DFT results

Calculations on a Pd_Mg center in B1 MgO (charge -1, spin 1/2, about D4h symmetry, nucleus: Mg with 6 O at 1.92 to 2.13 Å, 4.3 Å from the atom with the most spin, mean of 2 alike) with DD-PBE0 on HSE06 geometries yield a ²⁵Mg quadrupolar coupling constant C_Q of -12.0 MHz and an atomic spin population (Voronoi partitioning) of -0.001 electrons.